DFT results

r2SCAN ΔSCF gives an O atom (of a hydroxyl; neighbours Zn at 1.99 Å (which has 5 O), Zn at 2.05 Å (4 O); H at 0.969 Å; 0.97 Å from the defect) at interstitial H (charge -1; as a hydroxyl; nearest metals Zn at 2.3 Å, Zn at 2.4 Å, Zn at 2.5 Å, In at 2.5 Å and Zn at 2.8 Å) in amorphous 5:1:6 indium-gallium-zinc oxide (remark: a learned potential made the glass; it may ionize in a larger cell; metals trap two of the electrons, and in HSE06 such forms are almost never as stable as charge +1; without the cell's charged background, about 0.2 eV higher per unit of positive charge) an O 1s chemical shift in binding energy, referenced to the average of all O sites in the defect-free film of 0.47 eV.
r2SCAN ΔSCF on r2SCAN+rVV10 geometries gives an O atom (in C5H7O2; bonded to C, and to 2 La of the surface) of reacted acetylacetone (enol) (split into C5H7O2 (on La) and H (on O)) on clean hexagonal La2O3(0001) (coverage 0.83 per nm²) (remark: its lab check passed, but had no case like this; the substrate's O line converged slowly; other products may be lower; a little less sure, as it converged slowly) a XPS chemical shift of O 1s from the substrate component of 3.00 eV and a final-state term of ΔEB(O 1s) relative to the substrate peak of 1.00 eV.
HSE06 ΔSCF on r2SCAN+rVV10 geometries gives an O atom (bonded to Ru, and to As and Ga of the surface) of intact adsorbed RuO4 on bare GaAs(110) surface (coverage 0.74 per nm²) (remark: not checked against measurements; partly dissociated, with a bond stretched by over 18%; a bond of the surface opens; less sure, as electrons probably drifted into a level that the hole pulls down) an EB(O 1s) − EB(O 1s, O bonded to Ru in RuO4 gas) of -3.58 eV.
PBEsol ΔSCF on r2SCAN geometries gives the Va_O–Va_O complex in zircon-type HfSiO4 (charge -2, atom: O with 1 Si at 1.58 Å and 1 Hf at 2.01 Å, 4.2 Å from the defect) (remark: such values missed their lab check) an O 1s binding energy shift with respect to the pristine bulk of -1.29 eV.
HSE06 ΔSCF on r2SCAN geometries gives an O atom (neighbours Ga at 1.84 Å (which has 4 O), Ga at 1.88 Å (4 O), In at 2.26 Å (6 O); 3.8 Å from the defect) at an O vacancy holding one H (charge +1; as H on metal; the missing O was bonded to 3 Ga; nearest metals Ga at 1.5 Å, Ga at 1.9 Å, Ga at 3.4 Å, Ga at 3.6 Å and Ga at 3.6 Å) in a-In-Ga-O (cation ratio In:Ga = 1:5) (remark: not checked against measurements; a learned potential made the glass; includes a lasting rearrangement of the glass; without the cell's charged background, about 0.2 eV higher per unit of positive charge) an O 1s chemical shift in binding energy, referenced to the average of all O sites in the defect-free film of 0.27 eV.
r2SCAN ΔSCF on HSE06 geometries gives an O atom (bonded to 1 Ga at 1.74 Å and 1 Zn at 1.81 Å with an angle of 123°; 4.0 Å from the defect's centre; 0.8 Å into the amorphous InGa3Zn2O8 from the interface) at N on O's site with added H (charge +6; 1.6 Å into the amorphous InGa3Zn2O8 from the interface) in a stack of Al2O3 on InGa3Zn2O8 (both amorphous) (remark: atoms' shifts narrowly missed their lab check; one small model of the interface; includes a wider rearrangement of the stack; an unsure alignment) an O 1s binding energy shift with respect to the same atom without the defect of 0.15 eV.
r2SCAN ΔSCF on HSE06 geometries predicts that an O atom (bonded to 3 Al at 1.81 to 1.97 Å; 1.6 Å from the defect's centre; 3.4 Å into the amorphous Al2O3 from the interface at the N face (000-1) of GaN) at interstitial H (charge +1; 2.1 Å into the amorphous Al2O3 from the interface at the N face (000-1) of GaN) in a stack of Al2O3 on GaN(0001) (remark: atoms' shifts narrowly missed their lab check; one small model of the interface; the glass has partly ordered; includes a wider rearrangement of the stack) has an EB − ⟨EB⟩ for O 1s (average taken inside the amorphous Al2O3 without the defect) of 0.74 eV.
PBEsol ΔSCF on HSE06 geometries gives an O atom (bonded to 1 Ga at 1.84 Å, 1 Zn at 1.96 Å and 1 In at 2.05 Å; 1.5 Å from the defect's centre; 5.9 Å into the amorphous In3GaZn2O8 from the interface) at an O vacancy (charge 0; 6.8 Å into the amorphous In3GaZn2O8 from the interface) in a stack of Al2O3 on In3GaZn2O8 (both amorphous) (remark: atoms' shifts narrowly missed their lab check; one small model of the interface; includes a wider rearrangement of the stack; atoms move off their sites) an O 1s binding energy shift with respect to the same atom without the defect of -0.47 eV, an O 1s initial-state shift referenced to the same atom without the defect of -0.41 eV and a final-state term of ΔEB(O 1s) relative to the same atom in the defect-free model of -0.06 eV.
r2SCAN ΔSCF predicts that an O atom (of a hydroxyl; neighbours Ga at 1.95 Å (which has 3 O), Zn at 2.05 Å (4 O); H at 0.970 Å; 0.97 Å from the defect) at interstitial H (charge -1; as a hydroxyl; nearest metals Ga at 2.5 Å, Zn at 2.6 Å, Zn at 2.7 Å, Ga at 2.7 Å and Ga at 3.6 Å) in a-Ga-Zn-O (cation ratio Ga:Zn = 1:1) (remark: a learned potential made the glass; metals trap two of the electrons; includes a lasting rearrangement of the glass; without the cell's charged background, about 0.2 eV higher per unit of positive charge) has an O 1s chemical shift in binding energy, referenced to the average of all O sites in the defect-free film of 1.45 eV.
PBEsol ΔSCF on HSE06 geometries predicts that an O atom (bonded to 3 Si at 1.83 to 1.85 Å; 4.0 Å from the defect's centre; 1.3 Å into the 4H-SiC from the interface) at interstitial C (charge +2; 1.6 Å into the amorphous SiO2 from the interface) in a stack of SiO2-covered 4H-SiC(1-100) (remark: atoms' shifts narrowly missed their lab check; one small model of the interface; includes a wider rearrangement of the stack; atoms move off their sites; includes this model's interface dipole) has an EB − ⟨EB⟩ for O 1s (average taken inside the amorphous SiO2 without the defect) of 1.66 eV, an initial-state component of the O 1s binding-energy shift, referenced to the average peak position inside the pristine a-SiO2 of 3.04 eV and a final-state shift ΔEFS(O 1s) vs. the mean line inside a-SiO2 without the defect of -1.38 eV.
LAK ΔSCF on r2SCAN geometries predicts that an O atom (neighbours In at 2.08 Å (which has 5 O), In at 2.13 Å (6 O), In at 2.27 Å (6 O), In at 2.47 Å (7 O)) in a-In-Ga-O (cation ratio In:Ga = 2:1) (defect-free, quenched sample 8) (remark: not checked against measurements; a learned potential made the glass) has an O 1s chemical shift in binding energy, referenced to the average of all O sites in the defect-free film of -0.13 eV.
r2SCAN ΔSCF predicts that an O atom (neighbours Ga at 1.81 Å (which has 4 O), Ga at 1.86 Å (4 O), Zn at 1.91 Å (4 O)) in a-Ga-Zn-O (cation ratio Ga:Zn = 2:1) (defect-free, quenched sample 7) (remark: not checked against measurements; a learned potential made the glass) has an O 1s chemical shift in binding energy, referenced to the average of all O sites in the defect-free film of 0.68 eV.
r2SCAN ΔSCF on HSE06 geometries predicts that an added O atom (bonded to 2 Ga at 1.91 to 1.92 Å, 1 In at 2.10 Å and 1 Zn at 2.11 Å; 4.4 Å into the amorphous InGaZnO4 from the interface) at interstitial O (charge -2; 4.4 Å into the amorphous InGaZnO4 from the interface) in a stack of amorphous SiO2 on amorphous InGaZnO4 (remark: atoms' shifts narrowly missed their lab check; one small model of the interface; atoms move off their sites; not converged with the cell's size) has an EB − ⟨EB⟩ for O 1s (average taken inside the amorphous InGaZnO4 without the defect) of -0.62 eV.
PBEsol ΔSCF on HSE06 geometries predicts that an O atom (bonded to 1 H at 0.97 Å and 2 Ga at 1.83 to 1.99 Å; bonded to the added H; 3.1 Å into the amorphous InGa3Zn2O8 from the interface) at Sn on Ga's site with added H (charge +2; 2.3 Å into the amorphous InGa3Zn2O8 from the interface) in a stack of HfO2 on InGa3Zn2O8 (both amorphous) (remark: atoms' shifts narrowly missed their lab check; one small model of the interface; includes a wider rearrangement of the stack; atoms move off their sites) has an EB − ⟨EB⟩ for O 1s (average taken inside the amorphous InGa3Zn2O8 without the defect) of 1.27 eV, an initial-state component of the O 1s binding-energy shift, referenced to the average peak position inside the pristine a-InGa3Zn2O8 of 0.45 eV and a final-state shift ΔEFS(O 1s) vs. the mean line inside a-InGa3Zn2O8 without the defect of 0.82 eV.
PBEsol ΔSCF on r2SCAN geometries predicts that the O_P–N_P complex in InP (charge +1, atom: O with 3 In at 2.22 to 2.23 Å, part of the defect) (remark: such values missed their lab check; one k-point can split like atoms by about 0.3 eV) has an O 1s core-level binding energy shift relative to substitutional O on the P site in charge state +1 of -0.40 eV.
PBEsol ΔSCF on r2SCAN geometries predicts that the Va_O–Ca_La complex in rhombohedral AlLaO3 (charge +1, atom: O with 2 Al at 1.85 to 1.95 Å, 3 La at 2.63 to 2.82 Å and 1 Ca at 2.65 Å, 2.5 Å from the defect) (remark: such values missed their lab check) has an O 1s binding energy shift with respect to the pristine bulk of 0.21 eV.